First-principles data

the reaction TaH2Cp2* → TaH2(Cp)* + (Cp)* on N-terminated ε-TaN(10-11) by rev-vdW-DF2 -> d_TS(Ta-C), breaking bond 3.27 Å, ν_imag of the transition state (magnitude, slab frozen) 109 cm⁻¹, net Bader charge on the adsorbate in the activated complex -0.42 e, zero-point energy contribution to the forward activation barrier -0.02 eV